First-principles data

Calculations on the gas-phase ligand exchange RhCl(PF3)2 + SiH2Cl2 → RhH(PF3)2 + SiHCl3 with PBE0-D3(BJ)//ωB97X-D3(BJ) (remark: not checked against measurements) yield an enthalpy change of the reaction at 298 K of 1.6 kJ mol⁻¹.

Calculations on the gas-phase reaction Pd(acac)2 + HF → PdF(acac) + Hacac (acac: acetylacetonato) with ωB97M(2)//PBE0-D3(BJ) (remark: not checked against measurements) yield a reaction enthalpy ΔHr at T = 298 K of 168.5 kJ mol⁻¹.

With ωB97M-V//ωB97X-D3(BJ), we obtain for the gas-phase reaction WF6 + Si(NH2)3 → WF5 + SiF(NH2)3 (second reactant: a molecular model of a K centre, which is a threefold Si with an unpaired electron; surface modeled: silicon nitride) (remark: not checked against measurements; the pair has a much lower bound form, so the molecule may stay on the site instead; strong spin-orbit coupling is left out) an enthalpy change of the reaction at 298 K of -202.8 kJ mol⁻¹, a Gibbs free energy of reaction at 100 °C and 1 bar of -214.7 kJ mol⁻¹, a Gibbs free energy of reaction at 200 °C and 1 bar of -217.5 kJ mol⁻¹, a Gibbs free energy of reaction at 300 °C and 1 bar of -220.3 kJ mol⁻¹ and a Gibbs free energy of reaction at 400 °C and 1 bar of -222.9 kJ mol⁻¹.

Calculations on the gas-phase reaction SiBr(CH3)3 → Si(CH3)3 + Br with optB88-vdW//PBE0-D3(BJ) (remark: not checked against measurements) yield a reaction enthalpy ΔrH at T = 298 K of 404.0 kJ mol⁻¹.